DFT results

Calculations on MnPd5 [P-62m] with r2SCAN with spin-orbit coupling in second variation yield a r2SCAN m_orb at the site with the largest local moment of 0.007 μ_B.
Calculations on B2CoFe2 [P4/mbm] with r2SCAN with spin-orbit coupling in second variation yield a r2SCAN m_orb at the site with the largest local moment of 0.036 μ_B.
Calculations on CoPt4 [I4/mmm] with r2SCAN with spin-orbit coupling in second variation yield a r2SCAN m_orb at the site with the largest local moment of 0.074 μ_B.
Calculations on Fe2GaTc [I4/mmm] with r2SCAN with spin-orbit coupling in second variation yield a r2SCAN m_orb at the site with the largest local moment of 0.061 μ_B.
Calculations on CoTi2V2 [I4/mmm] with r2SCAN with spin-orbit coupling in second variation yield a r2SCAN m_orb at the site with the largest local moment of 0.036 μ_B.
Calculations on Co3FeNi3 [P63/m] with r2SCAN with spin-orbit coupling in second variation yield a r2SCAN m_orb at the site with the largest local moment of 0.051 μ_B.
With r2SCAN with spin-orbit coupling in second variation, we obtain for CrFO [Pmmn] a r2SCAN m_orb at the site with the largest local moment of -0.025 μ_B.